Calculated properties

compound	symmetry	system	method	remark	result
Sr2MnGe2O7 melilite	-	-	r2SCAN+U	-	bulk over shear modulus 2.65; longitudinal sound speed 5.23 km/s; transverse sound speed 2.62 km/s; mean sound speed 2.94 km/s; Debye temperature 353 K; minimum lattice thermal conductivity 0.95 W/(m K)
ZnIn2Se2S2	C2, monoclinic	-	r2SCAN+rVV10	-	electron mass (at 6° from a) 0.17 m_e; electron mass (at 6° from the normal to the ab plane) 0.19 m_e; electron mass (along b) 0.21 m_e
Ca2Ir2P (calcium iridium phosphide)	C2/c, monoclinic	-	DFT (r2SCAN)	metallic, and in good metals electrons carry most of the heat	bulk over shear modulus 2.52; longitudinal sound speed 4.30 km/s; transverse sound speed 2.19 km/s; mean sound speed 2.46 km/s; Debye temperature 270 K; minimum lattice thermal conductivity 0.66 W/(m K)
CaZrSb2 (calcium zirconium antimonide)	R-3m, rhombohedral	-	r2SCAN+rVV10	-	unscreened plasma energy of free electrons 2.64 eV; least unscreened plasma energy over polarisations 2.17 eV; lowest plasmon 15.19 eV; sunlight absorbed by an opaque piece 57 %; daylight through a 10 nm film 50 %; width of hyperbolic range 0.00 eV
intermetallic Sc5ZrAl3	P63/mcm, hexagonal	-	DFT (r2SCAN)	-	states at the Fermi level per eV per atom of its element (Sc 3d) 1.12; states at the Fermi level per eV per atom of its element (Zr 4d) 0.70; states at the Fermi level per eV per atom of its element (Al 3p) 0.21
ScIrGe (scandium iridium germanide)	P4/nmm, tetragonal	193Ir Mössbauer spectrum	DFT (r2SCAN)	-	isomer shift against Ir metal (Ir) -0.17 mm/s
intermetallic Mg2Ni3Sn2	R3m, rhombohedral	-	DFT (r2SCAN)	-	mean Bader basin volume (Mg) 5.7 Å³; mean Bader basin volume (Ni) 17.3 Å³; mean Bader basin volume (Sn) 24.3 Å³
Rb2KInH6 (rubidium potassium indium hydride)	Fm-3m, cubic	-	DFT (r2SCAN)	-	electrons per atom (filled shells, In 5p) 2.1; band centre from the valence band top (filled shells, In 5p) -2.45 eV; electrons per atom (filled shells, H 1s) 1.4; band centre from the valence band top (filled shells, H 1s) -1.63 eV